DFT results

When p-type conduction in orthorhombic CuPtPS₂ (No. 36) is calculated with HSE06 + SOC, the 900 K Seebeck coefficient when doped to 1e+18 carriers per cubic centimeter is 213 uV/K, the 900 K Seebeck coefficient when doped to 1e+19 carriers per cubic centimeter is 345 uV/K, the 900 K Seebeck coefficient when doped to 1e+20 carriers per cubic centimeter is 176 uV/K and the 900 K Seebeck coefficient when doped to 1e+21 carriers per cubic centimeter is 77 uV/K.